{"formula": "the reaction MoH2(EtCp)2* → MoH2(EtCp)* + (EtCp)* on Mo(110) precovered with 9.1 CO per nm²", "case": "1.75 nm² cell", "xc": "rev-vdW-DF2", "remark": "this method missed its lab check on clean surfaces' barriers; an adsorbate's ring lies on the surface, and has nearly left its metal; an adsorbed state may be short-lived; the barrier may be far too high, as the path may not begin at the reactant's lowest pose; the barrier may be far too high, as the top wasn't joined to the reactant; no saddle, as the path falls straight to the products", "maximum energy along the proposed reaction path, relative to the adsorbed reactant [eV]": 0.99}
{"formula": "bond scission in Ta(CH3)3(NH)Cl2* to give Ta(CH3)3Cl2* and NH* on the N-terminated ε-TaN(10-11) slab", "xc": "RPBE//rev-vdW-DF2", "remark": "no saddle, and the path may rise further", "maximum energy along the proposed reaction path, relative to the adsorbed reactant [eV]": 1.85}
{"formula": "Ru(PF3)5(a) → Ru(PF3)4(a) + PF3(a) on hydrogen-precovered ruthenium (0001) at 7.5 H nm⁻²", "case": "1.59 nm² cell", "xc": "optB88-vdW//rev-vdW-DF2", "remark": "the same calculation in rev-vdW-DF2 missed its lab check on clean surfaces' barriers; the barrier may be too high, as the path starts above the reactants' lowest state; no saddle was found on the path", "maximum energy along the proposed reaction path, relative to the adsorbed reactant [eV]": 1.09, "E_max(proposed path) − E(gas-phase reactant) [eV]": 0.27}
{"formula": "the reaction AlH3(N(CH3)3)* → AlH3* + N(CH3)3* on Al/Ir-terminated IrAl(110) precovered with 15.6 Ir per nm²", "case": "1.02 nm² cell", "xc": "optB88-vdW//rev-vdW-DF2", "remark": "the same calculation in rev-vdW-DF2 missed its lab check on clean surfaces' barriers; a bond is so stretched that an adsorbate may be little more than its pieces; an adsorbed state may be short-lived; it may split as it lands; no saddle, and the path may rise further", "maximum energy along the proposed reaction path, relative to the adsorbed reactant [eV]": 1.87}